| Compound | Symmetry | Theory | Result | measured |
|---|---|---|---|---|
| MoSn3S8 | R-3m | MACE-MPA-0 (machine-learned potential) | arithmetic mean of the Voigt and Reuss shear moduli 21.87 GPa; Hill Young's modulus E_H 54.01 GPa; elastic constant C11 70.62 GPa; elastic constant C12 20.42 GPa; elastic constant C13 12.71 GPa; elastic constant C33 72.63 GPa | - |
| ordered Ta0.5Nb0.5O2 | P-421m | MACE-MPA-0 (machine-learned potential) | arithmetic mean of the Voigt and Reuss shear moduli 73.53 GPa; Hill Young's modulus E_H 200.8 GPa; elastic constant C11 307.5 GPa; elastic constant C12 222.5 GPa; elastic constant C13 209.3 GPa; elastic constant C33 349.6 GPa | - |
| FePtNi2 | R-3m | SevenNet-0 (machine-learned potential) | arithmetic mean of the Voigt and Reuss shear moduli 66.11 GPa; Hill Young's modulus E_H 181.4 GPa; elastic constant C11 357.1 GPa; elastic constant C12 213.8 GPa; elastic constant C13 142.8 GPa; elastic constant C33 408.5 GPa | - |
| C | Fd-3m | LDA | arithmetic mean of the Voigt and Reuss shear moduli 545.0 GPa; Hill Young's modulus E_H 1179 GPa; elastic constant C11 1107 GPa; elastic constant C12 150.1 GPa; elastic constant C44 594.4 GPa | shear modulus 532.23 GPa (cubic, 298 K, quasi-isotropic), Young's modulus 1141 GPa (diamond, indenter tip), C11 1076 GPa (diamond, single crystal, 293 K, ultrasonic), C12 125.2 GPa (diamond), C44 577.6 GPa (diamond, single crystal, 13C enriched (13C fraction 0.992), Brillouin scattering) |